First-principles data

Hf3TaC4 (space group Pm-3m) was studied in TPSS (remark: doubtful: it includes the strain energy of another functional's geometry), where its TaC–HfC mixing energy (Fm-3m endmembers as reference) equals -23.20 meV atom⁻¹.